YCoRu$_2$C (P4/mmm, No. 123) by DFT-r2SCAN => ΔH$_f$ -0.17 eV/atom
Cs$_2$Pb$_3$ (C2/c, No. 15) by DFT-r2SCAN => ΔE(VB1–VB2) 0.43 eV